Compound; Case; Theory; Remark; E(+3/+1) − EV, with EV of amorphous ZrO2 [eV]
H-decorated O vacancy near the interface of amorphous ZrO2 on amorphous Al2O3; 1.9 Å into the amorphous Al2O3 from interface 1; DFT-HSE06; "one site in one model; the passivant doesn't stay bonded at the defect; includes a wider rearrangement of the stack; this method missed its lab check"; 3.59